DFT results

1. am-InGaZnO₄, Ga atom (with a share of the trapped electrons; neighbours O at 1.92, 1.97 and 1.98 Å; nearest metal Ga at 2.60 Å; 2.16 Å from the defect) at an O vacancy holding one H (charge -1; as H on metal; the missing O was bonded to 1 In, 1 Ga and 1 Zn; nearest metals Zn at 2.0 Å, In at 2.1 Å, Ga at 2.2 Å, Ga at 2.6 Å and Ga at 2.9 Å): r2SCAN ΔSCF (remark: not checked against measurements; a learned potential made the glass; it may ionize in a larger cell; metals trap two of the electrons, and in HSE06 such forms are almost never as stable as charge +1; without the cell's charged background, about 0.2 eV higher per unit of positive charge) Ga 2p binding energy relative to the average for gallium in the defect-free film -0.69 eV